We ran r²SCAN+rVV10 on Ba substituting for Cs in Cs2AgF5 (P4/mmm) (12.5% Ba) (remark: doubtful: the cells may be in different spin or electronic states, so their differences needn't come from the stated change) and found that its total spin moment per cell is 5 μB and its maximum spin magnetic moment on a single atom is 0.638 μB.